Simulation summary

formula  space group  case  theory  remark  result
the intermediate in the aqueous cleavage of the Si-O bond of Si(OSiH3)(CH3)2-OSiH3 (a cluster model of a low-k organosilicate) by H2PO4⁻  -  3 further explicit waters, etchant at 1 mol/L, associative path; at this point: adduct  B3LYP-D4/C-PCM  -  length of the Si–O bond to the leaving group 1.813 angstrom
the product complex of the gas-phase ligand exchange HfH2F2 + SiH4 → HfH3F + SiH3F  -  singlet  PW6B95-D3(BJ)//ωB97X-D3(BJ)  not checked against measurements  ΔH(298 K) relative to separated reactants 75.3 kJ mol⁻¹
HfO₂ in the tetragonal P42/nmc structure with La replacing 12.5% of the cations and F replacing 6.25% of the anions  -  stress-free, Hf₂₈La₄O₆₀F₄ SQS supercell, one configuration  r2SCAN+rVV10  the tetragonal cell is distorted, and is tetragonal only on average  mean atomic charge of Hf from Bader analysis 2.74 e
clean h-La₂O₃(0001) surface  -  ordered monolayer of the sulfonic acid C8H18O3S (R-SO3H → RSO3* + H*, R = octyl, H* on a surface anion)  optB88-vdW on rev-vdW-DF2 geometries  not checked against measurements; a small difference, which magnifies errors; at one density or more, includes a rearrangement of the surface  ΔE per added molecule (2.99 → 3.74 molecules/nm², ΔE < 0 favorable) -3.6 eV; ΔE per added molecule (3.74 → 4.99 molecules/nm², ΔE < 0 favorable) -0.6 eV
V_O + 2H defect close to the β-Ga₂O₃(2̄01)/amorphous SiO₂ interface  -  1.0 Å inside β-phase Ga₂O₃ from interface #1  HISS  one site in one model; a metastable level in HSE06; the passivant doesn't stay bonded at the defect; includes a wider rearrangement of the stack; the same calculation in HSE06 missed its lab check  charge transition level (CTL) +4/+3 with the β-Ga₂O₃ VBM set to zero 4.17 eV
Ge(100)-(2×1), with one H on each dimer atom  -  reaction Ge-H* + GaMe3 → Ge-Me* + GaHMe2 (ligand's swap with surface hydrogen), 1.28 nm² cell  transition-state theory on rev-vdW-DF2//r2SCAN+rVV10  not checked against measurements  log₁₀ of the rate of crossing the barrier from the gas, per free site, in s⁻¹, at p = 1 Torr and T = 100 °C -10.2; log₁₀ of the rate of crossing the barrier from the gas, per free site, in s⁻¹, at p = 1 Torr and T = 200 °C -8.2; log₁₀ of the rate of crossing the barrier from the gas, per free site, in s⁻¹, at p = 1 Torr and T = 300 °C -6.9; log₁₀ of the rate of crossing the barrier from the gas, per free site, in s⁻¹, at p = 1 Torr and T = 400 °C -5.9; log₁₀ of the first-order rate constant for reaction from the adsorbed state, in s⁻¹, at 100 °C -2.7; log₁₀ of the first-order rate constant for reaction from the adsorbed state, in s⁻¹, at 200 °C 0.4
cyclo[CCHCHCHCH] adsorbed on Si-terminated NiSi2(111) precovered with 15.6 Si per nm²  -  supercell area of 1.15 nm²  rev-vdW-DF2  this method missed its lab check on clean surfaces; the surface itself rearranges; the layer rearranges into a lower form than its reference  ΔE_form (ref. CH₄(g) and H₂(g)) 5.29 eV
WCl₅ on unpassivated C54-TiSi₂(001)  -  molecular adsorbate, areal density 0.64 nm⁻²  r2SCAN+rVV10  the thin slab distorts; the surface is metastable, as it has a lower form; at best metastable, as a reacted form is lower in r2SCAN+rVV10  Bader net charge on the adsorbed molecule or its fragments -1.80 e; ΔΦ 1.24 eV; size of the Hirshfeld-partitioned spin moment on the adsorbed species 0.90 μB
amorphous In-Ga-Zn-O (In:Ga:Zn = 2:3:1)  -  O atom (neighbours Zn at 1.91 Å (which has 4 O), In at 2.09 Å (5 O), In at 2.11 Å (5 O); 2.46 Å from the defect) at an O vacancy (charge 0; the missing O was bonded to 2 In and 1 Ga; nearest metals Ga at 1.5 Å, In at 1.7 Å, In at 2.5 Å, Ga at 2.8 Å and Zn at 3.1 Å)  LAK on r2SCAN geometries  such values missed their lab check; a learned potential made the glass  nuclear quadrupole coupling constant C_Q of ¹⁷O 4.59 MHz; asymmetry ηQ of the quadrupole coupling tensor 0.45
bare GaN (101̄0) substrate  -  Al atom (in C4H10AlO; bonded to O and C, and to 2 N and Ga of the surface) of reacted AlMe2(OiPr) (split into C4H10AlO (on Ga and N) and CH3 (on Ga)), at a coverage of 1.01/nm²  PBEsol ΔSCF on r2SCAN+rVV10 geometries  its lab check passed, but had no case like this; its calibration, in a metal, may not carry over; other products may be lower  Al 2p3/2 core ionization energy (relative to the vacuum level of the surface with no adsorbate, calibrated using one experimental peak) 78.81 eV
zircon-type HfO₄Si  -  Y_Hf-P_Si associate, charge +1, spin 1/2, about Cs symmetry, nucleus: O with 1 Si at 1.69 Å, 1 Hf at 2.25 Å and 1 Y at 2.48 Å, with the most spin  HSE06  -  ¹⁷O HFC principal value Aii (lowest in magnitude) 63.9 MHz; ¹⁷O principal hyperfine coupling constant (middle by magnitude) 64.6 MHz; oxygen-17 hyperfine interaction tensor eigenvalue farthest from zero -263 MHz; core spin-polarisation contribution to A_iso(¹⁷O) 91.6 MHz
luzonite AlAs₄Ga₃  P4̄3m, No. 215  Ge_Al, chemically ordered alloy  HSE06 + a hydrogenic model with r2SCAN's band mass  this method missed its lab check  transition level ε(+/0) measured from the VBM 1.67 eV; donor ionization energy (+/0) 0.00 eV
α-cristobalite SiO2(101) with 4.9 single silanols per nm²  -  reaction O-AlMe2* + iPrOH → O-AlMe(OiPr)* + CH4 (co-reactant's ligand exchange; following O-H* + AlMe3 → O-AlMe2* + CH4; the grafted Al is bonded to one O and one OH of the surface), 1.63 nm² cell  HSE06-D3(BJ)//r2SCAN+rVV10  -  lowest unoccupied orbital energy of the slab on the vacuum scale after the step, once any gaseous product has left -1.04 eV
clean W(110)  -  surface W atom (bonded to 10 W, and to C and Al of the adsorbate; 0.1 Å above the adsorbate-free surface's top heavy atom; one of 2 alike) beside intact adsorbed AlMe3, at a coverage of 0.88/nm²  r2SCAN+rVV10  at best metastable, as a reacted form is lower  d_min(W–W) 2.73 angstrom; length of the longest tungsten–tungsten bond 3.25 angstrom; bond length between surface W and adsorbate C 2.64 angstrom; bond length between surface W and adsorbate Al 2.73 angstrom
bare amorphous InGaZnO4  -  band of the symmetric C-H stretch of CH3 bonded to Al (the higher in wavenumber of 2 such; one mode per cell) at the reacting site before the step AlMe2* → AlMe* + Me* (earlier: AlMe3 monomer dissociates at its bond to Me), 1.2 nm² cell  PBEsol  not checked against measurements; one small patch, and a learned potential made the glass  IR band intensity per simulation cell (electric field along the surface normal) 4.4 km/mol
amorphous In-Ga-O with In:Ga = 1:2  -  In atom (bonded to 5 O at 2.05 to 2.22 Å), pristine, quenched model 4  r2SCAN  such values missed their lab check, which had only other elements; a learned potential made the glass  ¹¹⁵In nuclear quadrupole coupling constant (C_Q) -195 MHz; asymmetry ηQ of the quadrupole coupling tensor 0.57
MoCl₅* dissociation to MoCl₄* + Cl* on CO/Mo(110) with 5.3 CO species/nm²  -  supercell area of 1.12 nm²  optB88-vdW//rev-vdW-DF2  the same calculation in rev-vdW-DF2 missed its lab check on clean surfaces' barriers; any barrier to entering the layer is left out  transition-state energy referenced to the vapour-phase reactant -5.58 eV
gas-phase dissociation Hf(NMe2)3(OAc)⁺ → Hf(NMe2)3 + OAc⁺ (rearranged)  -  -  ωB97M-V//ωB97X-D3(BJ)  not checked against measurements  E_diss at 0 K 6.82 eV
amorphous In-Zn-O with In:Zn = 2:1  -  O atom (bonded to 3 In and 1 Zn; 3.51 Å from the defect) at an O vacancy holding two H (charge 0; as two H on metals; the missing O was bonded to 4 In; nearest metals In at 1.9 Å, In at 2.1 Å, In at 2.4 Å, In at 2.6 Å and In at 3.4 Å)  r2SCAN  such values missed their lab check; a learned potential made the glass  nuclear quadrupole coupling constant C_Q of ¹⁷O -2.39 MHz; asymmetry ηQ of the quadrupole coupling tensor 0.73
W on Zn's site with added H near the interface of amorphous Al2O3 on amorphous InGaZn4O7  -  2.7 Å into the amorphous InGaZn4O7 from interface 1  HSE06  one site in one model; one charge is only metastable; includes a wider rearrangement of the stack; an unsure charge correction; not checked against measurements  E(+5/+4) − EV, with EV of amorphous InGaZn₄O₇ 4.29 eV
V_O + H near the Al₂O₃/GaN(0001) interface  -  1.1 Å inside the a-Al₂O₃ layer, measured from interface 2 with the N-face (0001̄) of GaN  TASK  one site in one model; a metastable level in HSE06; the passivant doesn't stay bonded at the defect; includes a wider rearrangement of the stack; its depth differs with its charge; the same calculation in HSE06 missed its lab check  thermodynamic charge-state transition energy (0/-1) from the valence band top of GaN 2.58 eV
amorphous In-Ga-O with In:Ga = 2:1  -  O atom (bonded to 3 In and 1 Ga; 2.59 Å from the defect) at an O vacancy (charge 0; the missing O was bonded to 2 In and 2 Ga; nearest metals In at 1.8 Å, Ga at 1.8 Å, In at 2.1 Å, Ga at 2.3 Å and Ga at 3.7 Å)  r2SCAN  such values missed their lab check; a learned potential made the glass  nuclear quadrupole coupling constant C_Q of ¹⁷O 4.07 MHz; asymmetry ηQ of the quadrupole coupling tensor 0.69
unsupported (011) nanosheet comprising 8 cationic layers of orthorhombic Pbcn-Hf₀.₅Zr₀.₅O₂  -  Miller indices referred to a 4.9 × 5.7 × 5.2 Å cell, alternating Hf and Zr planes, 2 H₂O adsorbed per 38 Å² cell on each surface  r2SCAN+rVV10  not checked against measurements; it may have no barrier to the lower form; sensitive to the arrangement of H; only metastable  ⟨q_Bader⟩ of cations in cation layer 7 (numbered from the higher-E_vac side) 2.67 e; ⟨q_Bader⟩ of cations in cation layer 8 (numbered from the higher-E_vac side) 2.66 e
Ga-vacancy defect near the interface of a pseudomorphically strained In₀.₅Ga₀.₅As epilayer on InP(001)  -  5.2 Å into the In0.5Ga0.5As from interface 1, at a site bonded to 4 As, Fermi level at the VBM of In0.5Ga0.5As, against α-Ga  HISS  one site in one model; the defect moves or rebonds away from this site; not converged with the cell's size; a hybrid's energy for a metal is a doubtful reference; not checked against measurements  formation energy of the +1 charge state 3.01 eV